Simulation summary

With r2SCAN, we obtain for Ag2CuAl4 (R3m, No. 160) ((0001)-plane biaxial strain: -3%) a density of states within about 0.2 eV of the Fermi level of 0.268 states/eV per atom and a mean in-plane stress, positive in tension of -5.826 GPa.
With WC, we obtain for PdAu (Fd-3m) a calculated band gap of 0.00 eV.